Calculated properties

Crystal  Space group  System  Functional  Remark  Result
MoN (molybdenum mononitride)  P3m1  Cr replacing Mo (Cr(Mo)), 1 in 18  HSE06 hybrid DFT  -  average DOS within approximately ±0.4 eV of the Fermi level 0.425 states/eV per atom; DOS spin polarization near EF -0.81 %; net magnetic moment of the simulation cell (spin only) 3.455 Bohr magnetons; largest atomic spin magnetic moment 3.120 Bohr magnetons
C15 TiCo2  Fd-3m  Ge substituting for Ti, 1 in 8  MS-PBEl  -  average DOS within approximately ±0.4 eV of the Fermi level 0.865 states/eV per atom; DOS spin polarization near EF -20.02 %; net magnetic moment of the simulation cell (spin only) 15.13 Bohr magnetons; largest atomic spin magnetic moment 1.233 Bohr magnetons
Ca2Au3InGa4  P-4m2  neutral Ca interstitial, 30-atom cell  r2SCAN meta-GGA  -  average DOS within approximately ±0.4 eV of the Fermi level 0.363 states/eV per atom
YMnCrSi2  I-4m2  Lu substituting for Y, 1 in 5  HSE03  -  average DOS within approximately ±0.4 eV of the Fermi level 0.307 states/eV per atom; DOS spin polarization near EF 23.50 %; net magnetic moment of the simulation cell (spin only) 1.283 Bohr magnetons; largest atomic spin magnetic moment 4.007 Bohr magnetons
Mo9NiSi6  C2  neutral Ni-on-Mo antisite (Ni(Mo)) (6-fold site), 32-atom cell  r2SCAN meta-GGA  -  average DOS within approximately ±0.4 eV of the Fermi level 0.547 states/eV per atom
V2Co2Au  P4/mbm  neutral Co-on-vanadium antisite (Co(V)), 30-atom cell  r2SCAN meta-GGA  doubtful: the cells may be in different spin or electronic states, so their differences needn't come from the stated change  average DOS within approximately ±0.4 eV of the Fermi level 0.782 states/eV per atom; DOS spin polarization near EF -7.74 %; net magnetic moment of the simulation cell (spin only) 1.752 Bohr magnetons; largest atomic spin magnetic moment 1.868 Bohr magnetons
Ba8Sb5Te  I-4  -  optB88-vdW  -  average DOS within approximately ±0.4 eV of the Fermi level 0.724 states/eV per atom
L12 TaCo3  -  -  HSE06 hybrid DFT  -  average DOS within approximately ±0.4 eV of the Fermi level 0.394 states/eV per atom
HfFe4Ge2  P4_2/mnm  -  r2SCAN meta-GGA  -  average DOS within approximately ±0.4 eV of the Fermi level 0.662 states/eV per atom; DOS spin polarization near EF -35.43 %; largest atomic spin magnetic moment 2.616 Bohr magnetons
YCuSi  Pmmm  neutral Y vacancy defect (Vac(Y)) (next to 4 Cu and 8 Si), 24-atom cell  HSE06 hybrid DFT  -  average DOS within approximately ±0.4 eV of the Fermi level 0.394 states/eV per atom
In2Sb2Te5S  Cm  -  rVV10  -  average DOS within approximately ±0.4 eV of the Fermi level 0.245 states/eV per atom; highest zone-center phonon frequency of the computed cell 209.5 cm-1; mixing energy relative to InSbS3 and InSbTe3 in the P3m1 structure 11.55 meV atom⁻¹
A15 V3Co  -  Fe replacing vanadium (Fe(V)), 1 in 24  r2SCAN-L  doubtful: the average over energy may be far from the value at the Fermi level itself, and can even change the other way  average DOS within approximately ±0.4 eV of the Fermi level 1.103 states/eV per atom
Cu3Sn  P63/mmc  W substituting for Sn, 16.7% W  r2SCAN meta-GGA  -  average DOS within approximately ±0.4 eV of the Fermi level 0.342 states/eV per atom
Ba3LaFe2O9  P-3m1  -  r2SCAN meta-GGA  -  average DOS within approximately ±0.4 eV of the Fermi level 0.146 states/eV per atom; DOS spin polarization near EF 86.67 %; largest atomic spin magnetic moment 2.989 Bohr magnetons
rock-salt ScN  Fm-3m  -  DFT-LDA  -  average DOS within approximately ±0.4 eV of the Fermi level 0.045 states/eV per atom
Sc4CN  P2/m  neutral C vacancy defect (Vac(C)), 24-atom cell  r2SCAN meta-GGA  -  average DOS within approximately ±0.4 eV of the Fermi level 0.796 states/eV per atom
Ta2MoSi2C5  P3m1  -  TPSS  -  average DOS within approximately ±0.4 eV of the Fermi level 0.423 states/eV per atom
Ni7GaAs2  I4/mmm  -  rev-vdW-DF2  -  average DOS within approximately ±0.4 eV of the Fermi level 0.580 states/eV per atom
La8SiSb5  I-4  neutral interstitial N atom (N(i)), 28-atom cell  DFT (PBEsol)  -  average DOS within approximately ±0.4 eV of the Fermi level 0.776 states/eV per atom
La2AgCu3  Fmmm  Pd substituting for Ag, 1 in 6  r2SCAN+rVV10  -  average DOS within approximately ±0.4 eV of the Fermi level 0.634 states/eV per atom
In2GaS4  P2_1/m  -  BEEF-vdW  -  average DOS within approximately ±0.4 eV of the Fermi level 0.245 states/eV per atom; mixing energy relative to In3S4 and Ga3S4 in the R-3m structure 10.53 meV atom⁻¹
Sc6Ge2PS3  C2/m  -  r2SCAN+SOC  -  average DOS within approximately ±0.4 eV of the Fermi level 0.231 states/eV per atom
YMn2Ga2C  P4/mmm  neutral Y self-interstitial (Y(i)), 24-atom cell  DFT (PBEsol)  -  average DOS within approximately ±0.4 eV of the Fermi level 0.628 states/eV per atom; DOS spin polarization near EF -20.18 %; net magnetic moment of the simulation cell (spin only) 4.232 Bohr magnetons; largest atomic spin magnetic moment 0.669 Bohr magnetons
Fe2AgS3  Cmce  -  r2SCAN+rVV10  -  average DOS within approximately ±0.4 eV of the Fermi level 0.698 states/eV per atom
La2Pd3AlSi4  P-4m2  neutral Si-on-Pd antisite (Si(Pd)) (5-fold site), 30-atom cell  r2SCAN meta-GGA  -  average DOS within approximately ±0.4 eV of the Fermi level 0.297 states/eV per atom
L10 VRh  -  Ag replacing vanadium (Ag(V)), 1 in 16  HSE06 hybrid DFT  -  average DOS within approximately ±0.4 eV of the Fermi level 0.756 states/eV per atom
Hf7TiC8  R-3m  Zr replacing Hf (Zr(Hf)) (site 2 of 4), 1 in 21  r2SCAN meta-GGA  -  average DOS within approximately ±0.4 eV of the Fermi level 0.130 states/eV per atom
Y2Pd4GaGe3  C222  -  HSE06 hybrid DFT  -  average DOS within approximately ±0.4 eV of the Fermi level 0.389 states/eV per atom
Zr6PdBi2  P31m  Cd substituting for Bi, 1 in 6  MS-B86bl  -  average DOS within approximately ±0.4 eV of the Fermi level 0.865 states/eV per atom
Ti3TaC2As2  P3m1  -  r2SCAN meta-GGA  -  average DOS within approximately ±0.4 eV of the Fermi level 0.430 states/eV per atom
NbV4B6  Cmmm  Fe substituting for V (site 2 of 2), 1 in 16  DFT (PBEsol)  -  average DOS within approximately ±0.4 eV of the Fermi level 0.393 states/eV per atom; DOS spin polarization near EF 0.50 %; net magnetic moment of the simulation cell (spin only) 1.867 Bohr magnetons; largest atomic spin magnetic moment 1.443 Bohr magnetons
Co4PdSe8  I-4m2  Zn replacing Co (Zn(Co)), 1 in 8  OFR2  -  average DOS within approximately ±0.4 eV of the Fermi level 0.616 states/eV per atom